{"formula": "monoclinic AlAs2Ga2Sb", "sg": "Pm, no. 6", "case": "neutral As-site vacancy (site 2 of 4), 24-atom cell, from the pure elements", "xc": "DFT (PBEsol)", "energy of formation [eV]": 3.31}
{"formula": "hexagonal C2Nb4SnZn", "sg": "P-6m2, no. 187", "xc": "DFT (r2SCAN)", "average DOS within approximately ±0.4 eV of the Fermi level [states/eV per atom]": 0.480}
{"formula": "tetragonal Al4Cu3Ti7", "sg": "P4mm, no. 99", "case": "Nb at the Ti position (site 3 of 7), 14.3% Nb", "xc": "DFT (r2SCAN)", "unit cell dimension a [angstrom]": 2.799, "unit cell dimension c [angstrom]": 27.26, "mean distance between the dopant and its 12 nearest neighbours [angstrom]": 2.775, "per-atom volume change ΔV/V0 [%]": 0.625}
{"formula": "tetragonal Ag2Mg6Sr", "sg": "P4/mmm, no. 123", "case": "Y at the Sr position, 1 in 4", "xc": "OFR2", "average DOS within approximately ±0.4 eV of the Fermi level [states/eV per atom]": 0.434}
{"formula": "tetragonal Ga4HfV2", "sg": "I4/mmm, no. 139", "xc": "PET-OMAD-S (machine-learned potential)", "E_f [eV/atom]": -0.40}
{"formula": "hexagonal Co3Rh3W2", "sg": "P-6m2, no. 187", "case": "neutral W-site vacancy (site 2 of 2), 24-atom cell", "xc": "DFT (r2SCAN)", "mean outward relaxation of the nearest neighbours around the defect [angstrom]": -0.032, "maximum atomic displacement in the host lattice [angstrom]": 0.068}
{"formula": "orthorhombic NiZr3", "sg": "Cmcm, no. 63", "xc": "BEEF-vdW", "average DOS within approximately ±0.4 eV of the Fermi level [states/eV per atom]": 1.117}
{"formula": "tetragonal CuMg2Sc3", "sg": "P4/mmm, no. 123", "case": "Pb at the Mg position, 1 in 8", "xc": "r2SCAN+SOC", "remark": "doubtful: it includes the strain energy of another functional's geometry", "energy of substitution [eV]": -1.28}
{"formula": "monoclinic Ge5SiV3", "sg": "C2, no. 5", "xc": "DFT (PBEsol)", "E_f [eV/atom]": -0.31}
{"formula": "Ga5AlAs2Sb4", "sg": "Pmm2", "case": "neutral Cu interstitial, 24-atom cell, from the pure elements", "xc": "DFT (r2SCAN)", "remark": "doubtful", "energy of formation [eV]": 1.74}
{"formula": "tetragonal Ag2BeS4Sn(100) surface", "sg": "I-42m, no. 121", "case": "7.9 Å film", "xc": "hybrid DFT (HSE06)", "E_vac − E_VBM [eV]": 5.84}
{"formula": "rhombohedral CaCuGaPd(11-20) surface", "sg": "R3m, no. 160", "case": "17.1 Å film", "xc": "r2SCAN+SOC", "workfunction [eV]": 3.88}
{"formula": "orthorhombic AuLa2Rh2(110) surface", "sg": "Cmmm, no. 65", "case": "3.8 Å film", "xc": "WC", "workfunction [eV]": 2.16}
{"formula": "rhombohedral InS", "sg": "R-3m, no. 166", "case": "ultrathin sheet, 3 layers", "experiment": "bulk InS (orthorhombic, Pnnm): band gap = 2.07 eV (4.2 K)", "xc": "HSE06+D3", "theoretical Eg [eV]": 2.06}
{"formula": "cubic C6Cr23", "sg": "Fm-3m, no. 225", "case": "Be at the Cr position (12-fold site), 1 in 23", "xc": "DFT (PBEsol)", "average DOS within approximately ±0.4 eV of the Fermi level [states/eV per atom]": 0.828}
{"formula": "Sc4CS3", "sg": "I4/mmm", "case": "(100) surface, 5.0 Å film", "xc": "DFT (PBEsol)", "specific surface energy [J m⁻²]": 0.70}